DFT results

Task: estimate the r²SCAN+rVV10 result for Al on Cd's site in Mg3CdTe4 in P-43m (an ordered alloy) (remark: this charge state isn't settled).
Answer: shortest Al–Te separation, defect charge 0 2.81 Å, off-center distance of the Al dopant, charge state 0 0.01 Å, shortest Al–Te separation, defect charge -1 2.81 Å and off-center distance of the Al dopant, charge state -1 1.87 Å